Calculated properties

Calculations on Ba2MgReN4 (P21/m, monoclinic) with r²SCAN yield a reflectance (450 nm) of 19 %, a reflectance (550 nm) of 15 %, a reflectance (633 nm) of 13 % and a reflectance (650 nm) of 13 %. With r²SCAN, we obtain for LaIrGe (Pnma) a reflectance (450 nm) of 46 %, a reflectance (550 nm) of 45 %, a reflectance (633 nm) of 46 % and a reflectance (650 nm) of 47 %. With r²SCAN, we obtain for ZrCoRuSi2 (I-4m2) a reflectance (450 nm) of 44 %, a reflectance (550 nm) of 47 %, a reflectance (633 nm) of 52 % and a reflectance (650 nm) of 53 %. With r²SCAN, we obtain for Ca3Mg2Zn2 (C2/m, monoclinic) a reflectance (450 nm) of 70 %, a reflectance (550 nm) of 77 %, a reflectance (633 nm) of 80 % and a reflectance (650 nm) of 80 %. With r²SCAN, we obtain for Sc3Zr3CuTe2 (P-62m) a reflectance (450 nm) of 50 %, a reflectance (550 nm) of 51 %, a reflectance (633 nm) of 55 % and a reflectance (650 nm) of 54 %. Calculations on Cu2PtGa (P4/mmm, tetragonal) with r²SCAN yield a reflectance (450 nm) of 52 %, a reflectance (550 nm) of 54 %, a reflectance (633 nm) of 60 % and a reflectance (650 nm) of 61 %. With r²SCAN, we obtain for LaZrNi8B2 (P6/mmm) a reflectance (450 nm) of 61 %, a reflectance (550 nm) of 62 %, a reflectance (633 nm) of 62 % and a reflectance (650 nm) of 62 %. With r²SCAN, we obtain for Y3Zn2Si3 (Cmcm) a reflectance (450 nm) of 46 %, a reflectance (550 nm) of 48 %, a reflectance (633 nm) of 43 % and a reflectance (650 nm) of 44 %.